Simulation summary

- HfSn3S2Se6 in Pm, arsenic substituting for sulfur (next to 1 Hf and 2 Sn), 1-in-4 replacement: rev-vdW-DF2 (remark: doubtful: it includes the strain energy of another functional's geometry) substitution energy 1.76 eV
- niobium(IV) selenide (NbSe2) in P63/mmc, manganese substituting for niobium (site 2 of 2), 1-in-12 replacement: rev-vdW-DF2 substitution energy 1.38 eV
- Ca2Ru3O8 in P1, nitrogen substituting for oxygen (site 7 of 8), 1-in-16 replacement: r2SCAN+rVV10 (remark: doubtful: it includes the strain energy of another functional's geometry) substitution energy 2.74 eV
- Ba2CdPoO6 in Fm-3m, iodine substituting for polonium, 1-in-4 replacement: AM05 (remark: doubtful: it includes the strain energy of another functional's geometry) substitution energy 0.17 eV
- Cu2CdSiSe4 in Pmn21, tin substituting for selenium (site 2 of 3), 1-in-16 replacement: r2SCAN substitution energy 2.50 eV
- Ag6GeSO8 in I41/amd, cadmium substituting for silver (4-fold site), 1-in-12 replacement: r2SCAN substitution energy -1.13 eV
- GeTe, Br substituting for Te (2-fold site) in a sheet, 1 in 16: LDA (remark: doubtful: it includes the strain energy of another functional's geometry) substitution energy -0.68 eV
- LaPdSi in P63/mmc, Sn substituting for Si, 1 in 8: PET-OMAD-S (machine-learned potential) substitution energy 0.14 eV
- Mg3Cd4Se2Te5 in P1, Hg substituting for Cd (site 1 of 4), 1 in 8: rSCAN (remark: doubtful: it includes the strain energy of another functional's geometry) substitution energy 0.75 eV
- Pd3Se4 in I41/amd, chlorine substituting for selenium, 1-in-16 replacement: LDA (remark: doubtful: it includes the strain energy of another functional's geometry) substitution energy -0.07 eV
- SnTe3 in P4/mmm, arsenic substituting for tin, 1-in-8 replacement: SOGGA11 (remark: doubtful: it includes the strain energy of another functional's geometry) substitution energy 1.16 eV
- HgO in P3221, Co substituting for Hg, 1 in 12: HSE06 (remark: doubtful: it includes the strain energy of another functional's geometry) substitution energy -1.99 eV
- Ge4Si3 in Cm, aluminum substituting for germanium (site 6 of 8), 1-in-24 replacement: PBEsol (remark: doubtful) substitution energy 0.37 eV
- K3ZnF6 in I4/m, strontium substituting for potassium (8-fold site), 1-in-9 replacement: r2SCAN substitution energy -5.88 eV
- Tl2TeCl2Br4 in C2/m, In substituting for Tl, 1 in 8: r2SCAN substitution energy 0.56 eV
- Ba2LaTaO6 in R-3, selenium substituting for oxygen, 1-in-18 replacement: SevenNet-l3i5 (machine-learned potential) substitution energy 3.39 eV
- Ga4Al2PSb5 in P3m1, magnesium substituting for gallium (site 4 of 4), 1-in-12 replacement: r2SCAN substitution energy 0.18 eV
- FePt2Ni in P4/mmm, cobalt substituting for iron, 1-in-8 replacement: PBEsol substitution energy 0.53 eV
- LaPt4CuGa2 in R-3m, silicon substituting for gallium, 1-in-8 replacement: MS-PBEl (remark: doubtful: it includes the strain energy of another functional's geometry) substitution energy -0.13 eV
- TiNbGe in I4/mmm, Sn substituting for Nb, 1 in 10: r2SCAN substitution energy 1.74 eV
- InGaSe2 in Pmma, thallium substituting for indium, 1-in-8 replacement: HSE06+D3(BJ) (remark: doubtful: it includes the strain energy of another functional's geometry) substitution energy 0.78 eV
- Pb2SeTe in Pm, Bi substituting for Te (site 3 of 3), 1 in 6: LDA substitution energy 1.18 eV
- D03 Fe3Ga in Fm-3m, chromium substituting for iron (next to 8 Fe), 1-in-24 replacement: PET-OMat-S (machine-learned potential) substitution energy 0.53 eV
- dittmarite-type KH2CoPO5, silicon substituting for phosphorus, 1-in-4 replacement: r2SCAN (remark: doubtful) substitution energy 0.26 eV
- NbSn4S6Se4 in P3m1, phosphorus substituting for selenium (site 3 of 4), 1-in-12 replacement: r2SCAN+D3(BJ) substitution energy 1.96 eV
- α′-Ag3In, rhodium substituting for silver, 1-in-24 replacement: r2SCAN substitution energy -0.26 eV
- Pd13Te3 in Fd-3m, sulfur substituting for tellurium (site 2 of 2), 1-in-6 replacement: HSE06 substitution energy 1.42 eV
- BaPtAs2O8 in C2/m, tin substituting for arsenic, 1-in-6 replacement: MACE-MPA-0 (machine-learned potential) substitution energy 1.01 eV
- kesterite Cu2ZnSnSe4 in I-4, Li substituting for Cu (site 1 of 2), 1 in 8: r2SCAN substitution energy -1.85 eV
- L12 Ni3Ge, molybdenum substituting for germanium, 1-in-8 replacement: r2SCAN substitution energy 1.17 eV
- Ta2WVS8 in P3m1, antimony substituting for sulfur (site 6 of 8), 1-in-24 replacement: rVV10 substitution energy 2.66 eV
- InAl5As4Sb2 in P3m1, mercury substituting for aluminum (site 4 of 5), 1-in-20 replacement: PBEsol substitution energy 0.80 eV